Q: What does HSE06 on r²SCAN+rVV10 geometries give for an m-ZrO2 (100) slab in vacuum (P21/c, 6 cation layers) (1x2 slab supercell without adsorbates) (remark: not checked against measurements; the k-mesh can miss a band edge)?
A: The ionisation energy (mean of both faces) is 8.25 eV, the electron affinity (mean of both faces) is 3.26 eV and the computed band gap (counting any surface states) is 4.99 eV.

Q: What does HSE06 on r²SCAN+rVV10 geometries give for a freestanding (010)-oriented Hf0.5Zr0.5O2 thin film 6 cation layers thick, cut from the ferroelectric orthorhombic Pca2_1 phase (polar axis along c, alternating Hf and Zr planes, 1 H2O adsorbed per 27 Å² surface cell on each side) (remark: this method missed its lab check; sensitive to the arrangement of H; the k-mesh can miss a band edge)?
A: The ionisation energy (from the bulk band edge, mean of both faces) is 7.66 eV.

Task: estimate the r²SCAN+rVV10 result for an m-HfO2 (110) slab in vacuum (P21/c, 8 cation layers) (38 Å² surface cell, 3 HCl added to each of the top and bottom faces) (remark: not checked against measurements; some molecules are loosely bound and turn easily; sensitive to the arrangement of H; the k-mesh can miss a band edge).
Answer: ionisation energy (face with the higher vacuum level) 7.95 eV, ionisation energy (face with the lower vacuum level) 7.91 eV, electron affinity (face with the higher vacuum level) 4.09 eV, electron affinity (face with the lower vacuum level) 4.06 eV and computed band gap (counting any surface states) 3.85 eV